DFT-LDA predicts that a neutral Zr-site vacancy in ordered Hf0.5Zr0.5SeTe in #10 (24-atom host supercell) has an electronic density of states near the Fermi level (within about 0.4 eV) of 0.380 states/eV per atom. PBE+SOC predicts that Ga2 Ta3 in #127 has an electronic density of states near the Fermi level (within about 0.4 eV) of 0.368 states/eV per atom. DFT (PBEsol) predicts that a neutral Ge antisite on the Si site (next to 1 C) in C1 Ge2 Si3 in #156 (24-atom host supercell) has an electronic density of states near the Fermi level (within about 0.4 eV) of 0.141 states/eV per atom. r2SCAN+SOC predicts that Sn substituting for Ge (next to 1 Ge, 4 Si and 5 W) in Ge1 Si1 W1 in #38 (x_Sn = 12.5%) has an electronic density of states near the Fermi level (within about 0.4 eV) of 0.175 states/eV per atom. DFT (PBE) predicts that Hf substituting for Zr in Co2 Zr1 in #227 (x_Hf = 12.5%) has an electronic density of states near the Fermi level (within about 0.4 eV) of 1.238 states/eV per atom. PBE+D3(BJ) gives P substituting for S in Mo1 S2 Se2 Ta1 in #187 (site fraction 1/8) an electronic density of states near the Fermi level (within about 0.4 eV) of 0.414 states/eV per atom. DFT (PBEsol) gives NbSiC2 in P3m1 an electronic density of states near the Fermi level (within about 0.4 eV) of 0.291 states/eV per atom. r2SCAN meta-GGA predicts that Pd substituting for Ni in HfNiSi2 in Pmn21 (25% Pd) has an electronic density of states near the Fermi level (within about 0.4 eV) of 0.286 states/eV per atom. DFT (PBE) gives Sn substituting for Al (site 1 of 7) in Al11 Ti3 W2 in #99 (x_Sn = 4.55%) an electronic density of states near the Fermi level (within about 0.4 eV) of 0.431 states/eV per atom. DFT (PBEsol) gives Cd substituting for Ag in anti-CdI2-type Ag2F (site fraction 1/18) an electronic density of states near the Fermi level (within about 0.4 eV) of 0.141 states/eV per atom. DFT (PBE) gives S substituting for N in N2 Nb1 Zr1 in #187 (site fraction 1/18) an electronic density of states near the Fermi level (within about 0.4 eV) of 0.395 states/eV per atom. DFT (PBEsol) gives a neutral Hf vacancy (site 1 of 2) in Hf4ZrN5 in R-3m (40-atom cell) an electronic density of states near the Fermi level (within about 0.4 eV) of 0.262 states/eV per atom. r2SCAN+D3(BJ) predicts that a neutral Nb antisite on the Mo site (next to 3 S and 3 Se) in Mo3 Nb1 S4 Se4 in #6 (24-atom host supercell) has an electronic density of states near the Fermi level (within about 0.4 eV) of 0.327 states/eV per atom. DFT (PBEsol) predicts that spinel Ni3O4 has an electronic density of states near the Fermi level (within about 0.4 eV) of 0.631 states/eV per atom. DFT (PBEsol) gives ScTaInC in P-6m2 an electronic density of states near the Fermi level (within about 0.4 eV) of 0.364 states/eV per atom. optB86b-vdW predicts that N substituting for S (site 4 of 4) in Mo3 Nb1 S8 in #44 (x_N = 12.5%) (remark: doubtful: the average over energy may be far from the value at the Fermi level itself, and can even change the other way) has an electronic density of states near the Fermi level (within about 0.4 eV) of 0.252 states/eV per atom. r2SCAN meta-GGA gives La substituting for Hf in Hf1 O4 W1 in #123 (site fraction 1/4) an electronic density of states near the Fermi level (within about 0.4 eV) of 0.488 states/eV per atom. DFT-LDA predicts that a neutral Ti-site vacancy in Nb1 O4 Ti1 in #113 (24-atom host supercell) has an electronic density of states near the Fermi level (within about 0.4 eV) of 0.000 states/eV per atom. PBE+D3(BJ) gives a neutral O interstitial defect in ordered TaW0.5Mo0.5S4 in #25 (24-atom host supercell) (remark: doubtful: the cell, or its vacuum, may be too small for this result) an electronic density of states near the Fermi level (within about 0.4 eV) of 0.222 states/eV per atom. BLYP predicts that fluorite-type NbH2 in Fm-3m has an electronic density of states near the Fermi level (within about 0.4 eV) of 0.372 states/eV per atom. DFT (PBEsol) predicts that a neutral Si-site vacancy in Ni1 Si1 in #59 (32-atom host supercell) has an electronic density of states near the Fermi level (within about 0.4 eV) of 0.231 states/eV per atom. DFT (PBEsol) predicts that a neutral O interstitial in Ga2AlN2P in P3m1 (36-atom cell) has an electronic density of states near the Fermi level (within about 0.4 eV) of 0.094 states/eV per atom. WC predicts that Th2 Zn1 in #140 has an electronic density of states near the Fermi level (within about 0.4 eV) of 1.168 states/eV per atom. DFT (PBEsol) gives a neutral C interstitial defect in Co in #225 (27-atom host supercell) an electronic density of states near the Fermi level (within about 0.4 eV) of 1.119 states/eV per atom, a spin polarisation of the electronic states near the Fermi level of -52.91 % and a largest local spin magnetic moment μ_spin of 1.685 μ_B. AM05 gives Ba1 Pt5 in #191 (remark: doubtful: the average over energy may be far from the value at the Fermi level itself, and can even change the other way) an electronic density of states near the Fermi level (within about 0.4 eV) of 0.749 states/eV per atom. DFT-LDA gives Ta5Nb3C2N2 in Pm an electronic density of states near the Fermi level (within about 0.4 eV) of 0.388 states/eV per atom. rev-vdW-DF2 predicts that Sb substituting for Te in Pt1 S1 Te1 in #164 (site fraction 1/8) has an electronic density of states near the Fermi level (within about 0.4 eV) of 0.448 states/eV per atom. DFT (PBEsol) gives C1 N1 Ta1 W1 in #8 an electronic density of states near the Fermi level (within about 0.4 eV) of 0.110 states/eV per atom. DFT (PBEsol) predicts that ordered TiSi0.75Ge0.25 in #69 has an electronic density of states near the Fermi level (within about 0.4 eV) of 0.614 states/eV per atom. DFT (PBEsol) gives Ga substituting for Mg in MgCu3S2Se2 in P3m1 (1 in 4) an electronic density of states near the Fermi level (within about 0.4 eV) of 0.550 states/eV per atom. rSCAN predicts that hexagonal Pt2Si has an electronic density of states near the Fermi level (within about 0.4 eV) of 0.187 states/eV per atom. TPSS gives a neutral C interstitial in TaSi3C4 in P3m1 (32-atom cell) an electronic density of states near the Fermi level (within about 0.4 eV) of 0.195 states/eV per atom.